Task: estimate the r2SCAN meta-GGA result for Ag2Cu4O7F (P1) (middle pair).
Answer: lattice parameter a 6.388 angstrom, b lattice parameter 6.393 angstrom, lattice parameter c 7.817 angstrom and minimum F–F separation 3.169 angstrom